{"compound": "Pb2Sn2SeSTe2", "space_group": "Pmm2", "method": "MS2", "remark": "doubtful: the cell and its end members may not have kept one structure", "mixing energy relative to PbSnSeTe and PbSnSTe in the Pmm2 structure [meV/atom]": 5.481}